Computed values

1. monoclinic ordered In0.75Al0.25N (space group Pm), -1.5% uniaxial deformation along [010]: PBE energy relative to the unstrained cell 1.937 meV/atom, uniaxial stress, positive in tension -2.693 GPa
2. rhombohedral In3GaAs2Sb2 (space group R3m), +0.5% uniaxial deformation along [11-20]: vdW-DF-cx energy relative to the unstrained cell 0.124 meV/atom, uniaxial stress, positive in tension 0.279 GPa
3. hexagonal MoRu9 (space group P-6m2), biaxially strained by -0.5% in the (0001) plane: GFN1-xTB (tight binding) energy relative to the unstrained cell 0.872 meV/atom, mean in-plane stress, positive in tension -2.173 GPa
4. orthorhombic Au3PdCu4Sn4 (space group Amm2), -0.75% uniaxial deformation along [100]: PBEsol (remark: doubtful) energy relative to the unstrained cell 0.513 meV/atom
5. monoclinic TaNbV2O10 (space group Pm), biaxially strained by -1.2% in the (100) plane: r2SCAN energy relative to the unstrained cell 4.213 meV/atom, mean in-plane stress, positive in tension -4.296 GPa
6. monoclinic IrMn (space group C2/m), biaxially strained by +1.5% in the (001) plane: PET-OMat-S (machine-learned potential) energy relative to the unstrained cell 4.608 meV/atom, mean in-plane stress, positive in tension 2.990 GPa
7. PbCdSe2 (space group R-3m), +1.5% biaxial strain in the (0001) plane: SevenNet-0 (machine-learned potential) energy relative to the unstrained cell 2.691 meV/atom, mean in-plane stress, positive in tension 1.056 GPa
8. MoWO6 (space group P4mm), +2.25% biaxial strain in the (001) plane, other dimensions held: PET-MAD-S 1.6 (machine-learned potential) energy relative to the unstrained cell 18.93 meV/atom, mean in-plane stress, positive in tension 9.296 GPa
9. α-GaPO4 (space group P3_121), -1.5% [11-20] uniaxial strain, lateral dimensions fixed: PET-OMAD-S (machine-learned potential) energy relative to the unstrained cell 0.569 meV/atom, uniaxial stress, positive in tension -0.916 GPa
10. GeSiO4 (space group Cmmm), +1% uniaxial strain along [100]: rigid-ion Morse (force field) energy relative to the unstrained cell 0.924 meV/atom, uniaxial stress, positive in tension 3.291 GPa
11. monoclinic Mn3SSe2 (space group C2/m), biaxially strained by +1.5% in the (010) plane: MACE-MPA-0 (machine-learned potential) energy relative to the unstrained cell 2.667 meV/atom, mean in-plane stress, positive in tension 1.490 GPa
12. trigonal Al3AsSb2 (space group P3m1), biaxially strained by -3% in the (11-20) plane: LDA energy relative to the unstrained cell 19.13 meV/atom, mean in-plane stress, positive in tension -3.941 GPa
13. orthorhombic TiNbO4 (space group Pca2_1), biaxially strained by -2.4% in the (100) plane: MACE-MPA-0 (machine-learned potential) energy relative to the unstrained cell 8.819 meV/atom, mean in-plane stress, positive in tension -4.977 GPa
14. trigonal ordered Cd0.5Zn0.5O (space group P3m1), biaxially strained by -1.5% in the (0001) plane: SCAN energy relative to the unstrained cell 3.372 meV/atom, mean in-plane stress, positive in tension -2.487 GPa
15. PtNiGe2 (space group P21/c), -3.6% uniaxial strain along [001]: CHGNet 0.3.0 (machine-learned potential) energy relative to the unstrained cell 4.801 meV/atom, uniaxial stress, positive in tension -2.612 GPa
16. CoAuAl3 (space group P3m1), -2% uniaxial strain along [0001]: MACE-MPA-0 (machine-learned potential) energy relative to the unstrained cell 4.501 meV/atom, uniaxial stress, positive in tension -4.852 GPa